DFT (r2SCAN) predicts that a freestanding 0.46-nm-thick (10-10)-oriented thin film of Al3Ir (P6_3/mmc) (conduction along [1-210] at 300 K, 4 layers of atoms, each face ending in aluminum) (remark: not checked against measurements; partly reconstructed from the ideal cut) has a width-normalized ballistic conductance of 3.61 G₀/nm, a ballistic conductance per unit area of 0.605 ×10¹⁵ S/m², a (G_bal/A)/(G_bal/A)_bulk of 2.58 and a σ/σ_bulk (same constant τ) of 2.71.